Simulation summary

r2SCAN run on intermetallic ScMg2Zn6 (P6/mmm) finished: quadrupole coupling size (Mg) = 1.41 MHz, highest NQR line (Mg) = 0.424 MHz, field gradient Vzz (Zn) = 6.04 ×10²¹ V/m², field gradient's asymmetry (Zn) = 0.91, quadrupole coupling size (Zn) = 17.8 MHz, highest NQR line (Zn) = 4.78 MHz
r2SCAN run on calcium iridium germanide (Ca2Ir2Ge) (C2/c) finished: quadrupole coupling size (Ge) = 56.3 MHz, highest NQR line (Ge) = 9.26 MHz
r2SCAN run on strontium cobalt palladium nitride (Sr2CoPdN) (P4/mmm) finished: quadrupole coupling size (Co) = 0.621 MHz, highest NQR line (Co) = 0.126 MHz, field gradient Vzz (N) = -2.30 ×10²¹ V/m², field gradient's asymmetry (N) = 0.01, quadrupole coupling size (N) = 1.14 MHz, highest NQR line (N) = 0.856 MHz
r2SCAN run on Zr2Au6Zn (C2/m) finished: quadrupole coupling size (Zn) = 2.96 MHz, highest NQR line (Zn) = 0.850 MHz
r2SCAN run on Na2HI (P4/nmm) finished: quadrupole coupling size (I) = 33.6 MHz, highest NQR line (I) = 10.1 MHz
r2SCAN run on niobium technetium phosphide (NbTcP) (Pnma) finished: quadrupole coupling size (Tc) = 8.96 MHz, highest NQR line (Tc) = 1.45 MHz, field gradient Vzz (P) = 1.48 ×10²¹ V/m², field gradient's asymmetry (P) = 0.09
r2SCAN run on intermetallic HfTaAl6 (P4/mmm) finished: quadrupole coupling size (Ta) = 1802 MHz, highest NQR line (Ta) = 386 MHz
r2SCAN run on Ca8Cu2Zn (Cm) finished: quadrupole coupling size (Zn) = 3.50 MHz, highest NQR line (Zn) = 1.05 MHz
r2SCAN run on ordered LaPt2Ga0.5Al0.5 (P-3m1) finished: quadrupole coupling size (Ga) = 35.3 MHz, highest NQR line (Ga) = 17.7 MHz, field gradient Vzz (Al) = 3.11 ×10²¹ V/m², field gradient's asymmetry (Al) = 0.00, quadrupole coupling size (Al) = 11.0 MHz, highest NQR line (Al) = 3.31 MHz
r2SCAN+rVV10 run on C11H14ClN3O2S (P-1) finished: quadrupole coupling size (Cl) = 69.1 MHz, highest NQR line (Cl) = 34.7 MHz
r2SCAN run on intermetallic CsRbZnSn (P21/m) finished: quadrupole coupling size (Rb) = 4.44 MHz, highest NQR line (Rb) = 2.22 MHz, field gradient Vzz (Zn) = -13.1 ×10²¹ V/m², field gradient's asymmetry (Zn) = 0.31, quadrupole coupling size (Zn) = 38.6 MHz, highest NQR line (Zn) = 11.4 MHz
r2SCAN run on rubidium lithium lead fluoride (RbLiPbF6) (P-31c) finished: quadrupole coupling size (Li) = 0.046 MHz, highest NQR line (Li) = 0.023 MHz, field gradient Vzz (Pb) = 5.33 ×10²¹ V/m², field gradient's asymmetry (Pb) = 0.00, field gradient Vzz (F) = 12.7 ×10²¹ V/m², field gradient's asymmetry (F) = 0.12
r2SCAN run on AcAg2BSe4 (I222) finished: quadrupole coupling size (B) = 0.223 MHz, highest NQR line (B) = 0.115 MHz, field gradient Vzz (Se) = 19.3 ×10²¹ V/m², field gradient's asymmetry (Se) = 0.70
r2SCAN run on MgPdPt4As (P4/mmm) finished: quadrupole coupling size (As) = 27.4 MHz, highest NQR line (As) = 13.7 MHz
r2SCAN run on bismuth nickel telluride (BiNiTe) (Pmn21) finished: quadrupole coupling size (Ni) = 7.40 MHz, highest NQR line (Ni) = 3.70 MHz, field gradient Vzz (Te) = 13.2 ×10²¹ V/m², field gradient's asymmetry (Te) = 0.86
r2SCAN+rVV10 run on intermetallic Ba2InBi4 (I4/mmm) finished: quadrupole coupling size (In) = 80.6 MHz, highest NQR line (In) = 13.4 MHz, field gradient Vzz (Bi) = -81.5 ×10²¹ V/m², field gradient's asymmetry (Bi) = 0.51, quadrupole coupling size (Bi) = 832 MHz, highest NQR line (Bi) = 136 MHz